We ran HSE06 on r2SCAN geometries on an O atom (bonded to 1 In, 1 Ga and 1 Zn; 3.88 Å from the defect) at an O vacancy holding one H (charge +1; as H on metal; the missing O was bonded to 2 In, 1 Ga and 1 Zn; nearest metals In at 2.0 Å, Zn at 2.1 Å, Ga at 2.2 Å, In at 2.8 Å and Zn at 3.2 Å) in InGaZnO4 in the amorphous state (remark: such values missed their lab check; a learned potential made the glass) and found that its C_Q(¹⁷O) is 5.72 MHz.